We ran scalar-relativistic MP2 on an isolated pair of neutral Fe and Kr atoms (lowest electronic state found, relative to the separate atoms) (remark: not checked against measurements; less sure, as one determinant describes the pair poorly) and found that its pair potential V(r) at r = 2 Å is 2.292 eV, its pair potential V(r) at r = 2.2 Å is 1.296 eV and its pair potential V(r) at r = 2.4 Å is 0.899 eV.
When an isolated pair of neutral Be and Al atoms (lowest electronic state found, relative to the separate atoms) is calculated with scalar-relativistic MP2 (remark: not checked against measurements), the pair potential V(r) at r = 0.05 Å is 10732.7 eV, the pair potential V(r) at r = 0.07 Å is 6875.4 eV, the pair potential V(r) at r = 0.1 Å is 4114.2 eV, the pair potential V(r) at r = 0.125 Å is 2896.3 eV, the pair potential V(r) at r = 0.15 Å is 2134.2 eV and the pair potential V(r) at r = 0.2 Å is 1283.3 eV.
When an isolated system of one neutral vanadium atom and one neutral mercury atom (pair energy minus the sum of the isolated-atom energies, lowest state found) is calculated with scalar-relativistic ωB97M-V (remark: not checked against measurements), the pair potential V(r) at r = 1.3 Å is 49.71 eV, the pair potential V(r) at r = 1.4 Å is 33.76 eV, the pair potential V(r) at r = 1.5 Å is 23.02 eV, the pair potential V(r) at r = 1.6 Å is 15.72 eV, the pair potential V(r) at r = 1.8 Å is 7.278 eV and the pair potential V(r) at r = 2 Å is 3.259 eV.
When an isolated system of one neutral strontium atom and one neutral zirconium atom (pair energy minus the sum of the isolated-atom energies, lowest state found) is calculated with scalar-relativistic LDA (remark: not checked against measurements), the pair potential V(r) at r = 1.3 Å is 58.09 eV, the pair potential V(r) at r = 1.4 Å is 38.44 eV, the pair potential V(r) at r = 1.5 Å is 25.30 eV, the pair potential V(r) at r = 1.6 Å is 16.45 eV, the pair potential V(r) at r = 1.8 Å is 6.530 eV and the pair potential V(r) at r = 2 Å is 2.009 eV.
When an isolated system of one neutral nickel atom and one neutral osmium atom (pair energy minus the sum of the isolated-atom energies, lowest state found) is calculated with scalar-relativistic Hartree-Fock (remark: not checked against measurements; lacks spin-orbit coupling, which matters here), the pair potential V(r) at r = 1 Å is 145.3 eV, the pair potential V(r) at r = 1.1 Å is 89.57 eV, the pair potential V(r) at r = 1.2 Å is 56.71 eV, the pair potential V(r) at r = 1.3 Å is 37.16 eV, the pair potential V(r) at r = 1.4 Å is 25.30 eV and the pair potential V(r) at r = 1.5 Å is 17.59 eV.
When an isolated system of one neutral manganese atom and one neutral arsenic atom (pair energy minus the sum of the isolated-atom energies, lowest state found) is calculated with scalar-relativistic PBE0 (remark: not checked against measurements), the pair potential V(r) at r = 1.2 Å is 41.77 eV, the pair potential V(r) at r = 1.3 Å is 26.42 eV, the pair potential V(r) at r = 1.4 Å is 16.39 eV, the pair potential V(r) at r = 1.5 Å is 9.875 eV, the pair potential V(r) at r = 1.6 Å is 5.716 eV and the pair potential V(r) at r = 1.8 Å is 1.154 eV.
We ran scalar-relativistic PBE0 on an isolated pair of neutral Zn and Os atoms (lowest electronic state found, relative to the separate atoms) (remark: not checked against measurements; lacks spin-orbit coupling, which matters here) and found that its pair potential V(r) at r = 1.6 Å is 11.08 eV, its pair potential V(r) at r = 1.8 Å is 4.104 eV, its pair potential V(r) at r = 2 Å is 0.903 eV, its pair potential V(r) at r = 2.2 Å is -0.314 eV and its pair potential V(r) at r = 2.4 Å is -0.627 eV.
We ran scalar-relativistic MP2 on an isolated system of one neutral sodium atom and one neutral cesium atom (pair energy minus the sum of the isolated-atom energies, lowest state found) (remark: not checked against measurements) and found that its pair potential V(r) at r = 0.6 Å is 685.7 eV, its pair potential V(r) at r = 0.7 Å is 425.4 eV, its pair potential V(r) at r = 0.8 Å is 263.9 eV, its pair potential V(r) at r = 0.9 Å is 166.9 eV, its pair potential V(r) at r = 1 Å is 109.5 eV and its pair potential V(r) at r = 1.1 Å is 74.86 eV.